DFT results

(001)-oriented orthorhombic Al5Rh6Mg surface (#71), top layer Rh2Al2, then Rh2Al2 | r²SCAN | E_vac − EF: 4.82 eV
orthorhombic PdCo (#63), Sn at infinite dilution | r²SCAN (remark: it replaces Co) | enthalpy of solution at saturation: 1.58 eV | solute-induced volume change: 9.1 Å³ per solute atom
alpha-GaN, gallium vacancy defect paired with gallium-site magnesium | HSE (remark: Mg_Ga–v_Ga(-4) may not be converged; Mg_Ga–v_Ga can rearrange into a lower defect) | defect magnetic moment μ in the q = -4 state: 0 Bohr magnetons
2H-TaSe2 (P63/mmc) | r2SCAN+rVV10 | minimum tantalum–selenium bond distance d_min: 2.60 Å
(001)-oriented orthorhombic TiPr2O5 surface (#62), top layer O, then Pr | r²SCAN | specific surface energy: 1.35 J/m2
(001)-oriented tetragonal Al2Co3Si surface (#123), top layer a half layer of Si, then Co | r²SCAN | Δz of surface Si (positive away from the slab center): -0.29 Å
Zn2SnO4 (P4122) | r²SCAN | E_hull: 8 meV atom⁻¹ | cohesive energy: 4.24 eV per atom | theoretical density: 6.42 g/cm3 | ΔEf with SOC: -1.725 eV per atom [lab value: Zn2SnO4 (spinel, Fd-3m): density = 6.393 g/cm³ (X-ray density)]
PtSn4 (Ccce), (001) surface, ending in 2 Sn over Pt | r²SCAN | directionally averaged tensile surface stress: 0.1 N/m
Ca2LaSbO6 (P21/c), (010) surface, ending in O over O and O, from the bulk band edges | HSE | VBM depth below vacuum: 6.56 eV
CsBF4 (Pnma), Sr on Cs's site, in the growth that favours it most | r2SCAN with HSE06 band edges (remark: further charges may be stable) | formation energy at the VBM for charge state +1: -5.70 eV | formation energy at the VBM for charge state 0: 2.87 eV | formation energy at the VBM for charge state -1: 13.54 eV
rhombohedral Ga3O7P (#160), oxygen-site sulfur, crystallographic site 9b, atomic coordinates (0.21, 0.79, 0.77) | r2SCAN with HSE06 band edges (remark: further charges may be stable) | (4+/2+) CTL above the VBM: 1.13 eV | (4+/2+) CTL below the CBM: 4.30 eV | (2+/0) CTL above the VBM: 1.74 eV | (2+/0) CTL below the CBM: 3.69 eV
(001)-oriented tetragonal AlPS4 surface (#112), top layer 2 S, then AlP, from the bulk band edges | HSE | VBM depth below vacuum: 6.87 eV